First-principles data

With PBEsol, we obtain for a (001)-oriented slab of Sc₂ZrN₃ (parent-cubic {110} orientation, thickness of about 10 Å, with replacement of the outermost scandium by aluminum) a mean distance to the closest neighbouring atom of 2.081 angstrom, a geometric thickness (center to center of the outermost atoms) of 7.636 angstrom and a distance from a substituted site to the nearest host atom in the film of 1.983 angstrom. With HSE06, we obtain for a (311)-oriented surface of cubic CaF₂ [Fm3̄m] (slab thickness = 8.2 Å) a mean distance to the closest neighbouring atom of 2.215 angstrom, a film thickness (nucleus to nucleus) of 7.293 angstrom and a shortest nearest-neighbor distance of 2.112 angstrom. With PBEsol, we obtain for a (100)-oriented slab of HfCuSi₂ (approximately 7 Å thick, with Ni on the outermost Cu sites) a mean distance to the closest neighbouring atom of 2.423 angstrom, a geometric thickness (center to center of the outermost atoms) of 5.704 angstrom and a distance from a substituted site to the nearest host atom in the film of 2.210 angstrom. Calculations on a (101̄1)-oriented surface of trigonal Tl₂CrF₆ [P3̄m1] (slab thickness = 10.4 Å) with r2SCAN yield a mean distance to the closest neighbouring atom of 2.059 angstrom, a film thickness (nucleus to nucleus) of 9.377 angstrom and a shortest nearest-neighbor distance of 1.777 angstrom. With HSE06, we obtain for a (100)-oriented surface of tetragonal Cs₂PbCl₂Br₂ [I4/mmm] (slab thickness = 11.2 Å) a mean distance to the closest neighbouring atom of 3.052 angstrom, a film thickness (nucleus to nucleus) of 8.600 angstrom and a shortest nearest-neighbor distance of 2.689 angstrom. With r2SCAN, we obtain for a (101)-oriented surface of tetragonal ordered Mg₁.₅Zn₀.₅Au [P4/mmm] (slab thickness = 9.4 Å) a mean distance to the closest neighbouring atom of 2.738 angstrom, a film thickness (nucleus to nucleus) of 8.059 angstrom and a shortest nearest-neighbor distance of 2.665 angstrom. Calculations on a (110)-oriented surface of orthorhombic ZrO₂ [Pca2₁] (slab thickness = 7.3 Å) with HSE06 yield a mean distance to the closest neighbouring atom of 2.019 angstrom, a film thickness (nucleus to nucleus) of 5.780 angstrom and a shortest nearest-neighbor distance of 1.939 angstrom. With r2SCAN, we obtain for a (001)-oriented surface of tetragonal FeSi₂ [P4/mmm] (slab thickness = 20.4 Å) a mean distance to the closest neighbouring atom of 2.352 angstrom, a film thickness (nucleus to nucleus) of 18.39 angstrom and a shortest nearest-neighbor distance of 2.299 angstrom. With r2SCAN, we obtain for the (010) surface of Ti5Sb [Cmmm] (19.5 Å film) a mean distance to the closest neighbouring atom of 2.834 angstrom, a film thickness (nucleus to nucleus) of 17.38 angstrom and a shortest nearest-neighbor distance of 2.819 angstrom. Calculations on a 2D sheet of tetragonal NbF₄ [I4/mmm] (1-layer) with r2SCAN+D3(BJ) yield a mean distance to the closest neighbouring atom of 1.934 angstrom, a geometric thickness (center to center of the outermost atoms) of 3.719 angstrom and a lattice parameter along the a axis of 4.092 angstrom. With PBEsol, we obtain for a (101̄0)-oriented slab of AgTl₂VCl₆ (about 12 Å thick, orientation given in the ordered crystal's axes, with bromine in place of the outermost chlorine) a mean distance to the closest neighbouring atom of 2.560 angstrom, a geometric thickness (center to center of the outermost atoms) of 10.14 angstrom and a distance from a substituted site to the nearest host atom in the film of 2.533 angstrom. With HSE06, we obtain for a (112̄0)-oriented surface of rhombohedral CdInAsS [R3m] (slab thickness = 10.6 Å) a mean distance to the closest neighbouring atom of 2.540 angstrom, a film thickness (nucleus to nucleus) of 9.202 angstrom and a shortest nearest-neighbor distance of 2.459 angstrom. Calculations on the (100) surface of InAl5As6 [C2] (6.1 Å film) with r2SCAN yield a mean distance to the closest neighbouring atom of 2.455 angstrom, a film thickness (nucleus to nucleus) of 4.757 angstrom and a shortest nearest-neighbor distance of 2.428 angstrom. With r2SCAN+D3(BJ), we obtain for a 2D sheet of monoclinic Hf₂TiSe₄Te₂ [Cm] (1-layer) a mean distance to the closest neighbouring atom of 2.655 angstrom, a geometric thickness (center to center of the outermost atoms) of 3.398 angstrom, a lattice parameter along the a axis of 3.758 angstrom and a b-axis lattice constant of 19.58 angstrom. Calculations on a (010)-oriented surface of orthorhombic MgHgZnS₃ [Imm2] (slab thickness = 8.0 Å) with HSE06 yield a mean distance to the closest neighbouring atom of 2.370 angstrom, a film thickness (nucleus to nucleus) of 6.362 angstrom and a shortest nearest-neighbor distance of 2.289 angstrom. With HSE06, we obtain for a (100)-oriented surface of orthorhombic ordered Mg₀.₅Zn₀.₅O [Pmma] (slab thickness = 6.4 Å) a mean distance to the closest neighbouring atom of 2.096 angstrom, a film thickness (nucleus to nucleus) of 4.299 angstrom and a shortest nearest-neighbor distance of 2.058 angstrom. Calculations on the (11-20) surface of Zr2ZnN [R-3m] (6.5 Å film) with r2SCAN yield a mean distance to the closest neighbouring atom of 2.309 angstrom, a film thickness (nucleus to nucleus) of 4.868 angstrom and a shortest nearest-neighbor distance of 2.079 angstrom. Calculations on a (010)-oriented surface of monoclinic ordered In₀.₆Ga₀.₄P₀.₂As₀.₈ [Cm] (slab thickness = 8.3 Å) with HSE06 yield a mean distance to the closest neighbouring atom of 2.468 angstrom, a film thickness (nucleus to nucleus) of 6.959 angstrom and a shortest nearest-neighbor distance of 2.331 angstrom. With PBEsol, we obtain for a (110)-oriented surface of Heusler Ni₂MnSn (slab thickness = 8.4 Å) a mean distance to the closest neighbouring atom of 2.504 angstrom, a film thickness (nucleus to nucleus) of 6.908 angstrom and a shortest nearest-neighbor distance of 2.456 angstrom. With r2SCAN, we obtain for the (11-20) surface of PtPd5 [P-6m2] (4.1 Å film) a mean distance to the closest neighbouring atom of 2.629 angstrom, a film thickness (nucleus to nucleus) of 2.640 angstrom and a shortest nearest-neighbor distance of 2.515 angstrom. With PBEsol, we obtain for a (110) film of W2PtPd3 (about 9 Å thick (on the ordered crystal's own axes), with Ni for the outermost Pd) a mean distance to the closest neighbouring atom of 2.572 angstrom, a geometric thickness (center to center of the outermost atoms) of 6.686 angstrom and a distance from a substituted site to the nearest host atom in the film of 2.502 angstrom. Calculations on a (010)-oriented surface of orthorhombic Sc₂Pt₄AlGe [Amm2] (slab thickness = 5.3 Å) with r2SCAN yield a mean distance to the closest neighbouring atom of 2.576 angstrom, a film thickness (nucleus to nucleus) of 3.997 angstrom and a shortest nearest-neighbor distance of 2.468 angstrom. Calculations on a (001)-oriented surface of orthorhombic ZrInSn [Cmcm] (slab thickness = 10.4 Å) with r2SCAN yield a mean distance to the closest neighbouring atom of 2.965 angstrom, a film thickness (nucleus to nucleus) of 8.683 angstrom and a shortest nearest-neighbor distance of 2.913 angstrom. Calculations on a (100)-oriented surface of tetragonal GeO₂ (slab thickness = 8.9 Å) with r2SCAN yield a mean distance to the closest neighbouring atom of 1.848 angstrom, a film thickness (nucleus to nucleus) of 8.556 angstrom and a shortest nearest-neighbor distance of 1.815 angstrom. With r2SCAN, we obtain for the (010) surface of Ca6Zn5Ga [Cmmm] (22.9 Å film) a mean distance to the closest neighbouring atom of 3.102 angstrom, a film thickness (nucleus to nucleus) of 20.75 angstrom and a shortest nearest-neighbor distance of 2.995 angstrom. Calculations on the (110) surface of Au4Si [I-42m] (4.0 Å film) with r2SCAN yield a mean distance to the closest neighbouring atom of 2.385 angstrom, a film thickness (nucleus to nucleus) of 3.025 angstrom and a shortest nearest-neighbor distance of 2.363 angstrom. With HSE06, we obtain for a (112̄0)-oriented surface of trigonal CdZn₂STe₂ [P3m1] (slab thickness = 6.4 Å) a mean distance to the closest neighbouring atom of 2.485 angstrom, a film thickness (nucleus to nucleus) of 4.713 angstrom and a shortest nearest-neighbor distance of 2.261 angstrom. Calculations on a (110)-oriented surface of monoclinic SrFeO₂Cl [C2/m] (slab thickness = 10.8 Å) with HSE06 (remark: not the ground state) yield a mean distance to the closest neighbouring atom of 2.177 angstrom, a film thickness (nucleus to nucleus) of 10.38 angstrom and a shortest nearest-neighbor distance of 1.847 angstrom. With r2SCAN, we obtain for the (110) surface of ScHfCu [I4mm] (6.7 Å film) a mean distance to the closest neighbouring atom of 2.693 angstrom, a film thickness (nucleus to nucleus) of 4.653 angstrom and a shortest nearest-neighbor distance of 2.624 angstrom. Calculations on a 2D sheet of monoclinic ZrSeTe [C2/m] (1-layer) with r2SCAN+D3(BJ) yield a mean distance to the closest neighbouring atom of 2.754 angstrom, a geometric thickness (center to center of the outermost atoms) of 3.618 angstrom, a lattice parameter along the a axis of 3.903 angstrom and a b-axis lattice constant of 6.747 angstrom. Calculations on a (101̄0)-oriented surface of rhombohedral Sc₄Au₃Sn [R3̄m] (slab thickness = 5.6 Å) with r2SCAN yield a mean distance to the closest neighbouring atom of 2.746 angstrom, a film thickness (nucleus to nucleus) of 4.434 angstrom and a shortest nearest-neighbor distance of 2.644 angstrom. Calculations on a (112̄0)-oriented surface of hexagonal FrYO₂ [P6₃/mmc] (slab thickness = 5.3 Å) with r2SCAN yield a mean distance to the closest neighbouring atom of 2.377 angstrom, a film thickness (nucleus to nucleus) of 5.143 angstrom and a shortest nearest-neighbor distance of 2.164 angstrom.